DFT results

formula, space group, system, functional, WF [eV], experiment
Sc4ZrN4, I4/m, (001) surface, r2SCAN+rVV10, 2.71, -
Ni3O5B(0 1 1) slab, Pbam, -, DFT (r2SCAN), 5.40, -
In3Rh4La2(1 1 0) slab, Cmce, -, DFT (r2SCAN), 3.50, -
Hf3PdC, Cmcm, (011) surface, DFT (r2SCAN), 3.83, -
A15 V3Sb(3 1 0) slab, -, -, DFT (r2SCAN), 4.02, -
RhCrTi2(1 0 2) slab, P4/mmm, -, DFT (r2SCAN), 4.40, -
Th3Ge2, P4/mbm, (201) surface, DFT (r2SCAN), 3.32, -
Heusler AlNi2Sc(2 1 0) slab, -, no spin, DFT-PBEsol, 3.82, -
PtTi6Sb(3 1 2) slab, Pm-3, -, DFT (r2SCAN), 3.54, -
Zr5N2(3 1 0) slab, C2/c, -, DFT-PBEsol, 3.49, -
Be2Mn(11-21) slab, P63/mmc, -, DFT (r2SCAN), 4.50, -
Cd2Ag3Ba3(0 4 1) slab, Cmcm, -, DFT (r2SCAN), 2.38, -
Be3Ta2(0 6 1) slab, Cmcm, -, DFT (r2SCAN), 4.90, -
YB(01-18) slab, R-3m, -, DFT (r2SCAN), 2.87, -
ZnTi3O(1 3 0) slab, Cmcm, -, DFT (r2SCAN), 3.86, -
Pd2Cu5, C2/c, (201) surface, DFT (r2SCAN), 4.85, -
Rh2WO6, P42/mnm, (211) surface, DFT (r2SCAN), 5.64, -
InTeS2(01-15) slab, R-3m, -, r2SCAN+rVV10, 5.10, -
GaFeMn(10-12) slab, P63/mmc, -, DFT (r2SCAN), 4.29, -
Ni5Si3(11-22) slab, P63/mcm, no spin, DFT (r2SCAN), 4.87, -
L21 GaNbNi2(3 3 1) slab, -, no spin, r2SCAN+rVV10, 4.73, -
Fe6ScGe6(0001) slab, P6/mmm, -, DFT (r2SCAN), 5.12, -
hcp thallium(10-13) slab, -, -, r2SCAN+rVV10, 3.69, Tl (P63/mmc): work function 3.84 eV (contact potential difference)
Heusler AlTiCo2(3 3 1) slab, -, -, DFT (r2SCAN), 4.07, -